Simulation summary

Q: What does r²SCAN on r²SCAN+rVV10 geometries give for a surface Ti atom (bonded to 5 O, and to N of the adsorbate; 0.7 Å below the adsorbate-free surface's top heavy atom) beside intact adsorbed benzotriazole on bare anatase TiO2(101) (coverage 0.86 per nm²)?
A: The Bader charge of Ti (ground state) is 2.30 e.

Task: estimate the r²SCAN on r²SCAN+rVV10 geometries result for a Ti atom (bonded to 4 Br, and to O of the surface) of intact adsorbed TiBr4 on (2×1)-reconstructed Si(100) surface with one Si–OH and one Si–H per dimer, all Si–OH on the same side of the row (coverage 0.85 per nm²) (remark: the surface is metastable, as it has a lower form; less sure, as electrons probably drifted into a level that the hole pulls down).
Answer: Bader charge of Ti (with the core hole, counting its charge) 1.57 e and adsorbate's gain of Bader electrons with the core hole (which overstates the charge transfer) 0.62